Simulation summary

[PBEsol] Co4ZnGa11 (No. 10): ΔHf = -0.29 eV/atom
[r2SCAN+rVV10] PtRhTe3 (No. 166): ΔHf = -0.41 eV/atom
[r²SCAN] Ta5Si3N (P63/mcm), (11-21) surface: surface energy σ = 2.30 J m-2
[HSE06] Cd2Si2As3P (No. 5): p-type Fermi surface complexity factor calculated with the HSE06 hybrid functional = 1.1, hole mass mh along the lowest-mass direction with the HSE06 hybrid functional = 0.18 m0, largest principal hole effective mass (HSE06) = 0.61 m0, smallest HSE06 direct gap between the top two valence bands near the band edge = 0.20 eV, assured HSE06 complexity factor for holes = 1.1, assured HSE06 hole DOS effective mass = 0.33 m0
[r²SCAN] IrCu3 (No. 62): square root of the Fermi-surface average of v_F² = 3.84 10⁵ m/s, unscreened plasma frequency along a = 3.53 eV, plasma frequency ωp along b = 2.72 eV, plasma frequency along the c axis = 4.07 eV
[PBEsol] Pd2InTe (No. 187): ΔHf = -0.44 eV/atom
[r²SCAN] antifluorite Be2C: crystallographic density Dx = 2.47 g/cm³, energy above the lowest-energy combination of other phases = -277 meV/atom [measured: density = 2.44 g/cm³ (X-ray)]
[r2SCAN+rVV10] Sr4GeP4 (No. 218): K0 = 53 GPa
[the Boltzmann equation for a metal (on r2SCAN's electron-phonon coupling, with PBEsol's spin-orbit correction)] Sc4BiS2 (No. 63): conduction-electron mean free path at 300 K calculated with r2SCAN plus any correction for spin-orbit interaction = 4.9 nm, phonon-limited electrical resistivity at 300 K (r2SCAN, including any spin-orbit correction) = 77.89 μΩ-cm, ρ(300 K) for 8 nm × 8 nm wire (r2SCAN, SOC-corrected where applicable) = 77.5 μΩ-cm, Drude relaxation time at 300 K (r2SCAN, with any spin-orbit correction) = 14.7 fs, ρ_max/ρ_min over directions (r2SCAN, SOC-corrected where applicable) = 1.86, phonon-limited resistivity at 300 K along the most conductive direction (r2SCAN, with any spin-orbit correction) = 58.97 μΩ-cm
[HSE06] ordered InSb0.75P0.25 (No. 25): theoretical minimum direct band gap = 0.27 eV
[r²SCAN] TiCrC2 (R-3m): ΔHf = -0.42 eV/atom
[r2SCAN+rVV10, with independent particles] Ti2NbZn (No. 139): film extinction coefficient at 193 nm = 1.76, Re(ñ) of the film at 193 nm = 1.32, thickness needed to block 193 nm light to OD 3 = 63 nm
[HSE06] CdIn4P4Se (No. 160): total magnetic moment per atom = 0.00 μB/atom
[r²SCAN] MgHfO3 (01-15) (No. 161): surface energy σ = 1.90 J m-2
[r2SCAN+rVV10] Ti5NbC3 (0 0 1) (No. 12): electron work function = 4.46 eV
[HSE06] Cu2CdSnTe2S2 (No. 5): ΔHf = -0.42 eV/atom
[r²SCAN] NaInP2Se6 (No. 43): total magnetic moment per atom = 0.00 μB/atom
[r²SCAN] FeSi-type RuSi (P213): clamped-ion permittivity ε∞ computed with the r2SCAN functional = 34.17
[r²SCAN] Sr3GaGe3 (Imm2): volume per atom = 27.2 A^3/atom
[r²SCAN] Pm3Tm (P63/mmc): K0 = 36 GPa
[HSEsol] LiNbO3-type ZnSnO3 (No. 161): theoretical minimum direct band gap = 3.30 eV, crystallographic density Dx = 7.04 g/cm³, energy above the lowest-energy combination of other phases = 33 meV/atom [measured: band gap = 3.4 eV]
[r²SCAN] Ta3AlC (No. 63): crystallographic density Dx = 13.08 g/cm³, energy above the lowest-energy combination of other phases = 34 meV/atom, crystal binding energy relative to isolated atoms = 7.53 eV/atom, density of states at the Fermi level = 0.34 per eV per atom
[r2SCAN+U] Fe2O(SO4)2 (No. 64): crystallographic density Dx = 3.31 g/cm³, energy above the lowest-energy combination of other phases = 36 meV/atom
[r2SCANh] sillenite Bi12TiO20: ε_inf = 5.39, lowest optical phonon frequency at Γ = 42 cm^-1, top of the phonon spectrum at Γ with the LO–TO correction applied = 733 cm^-1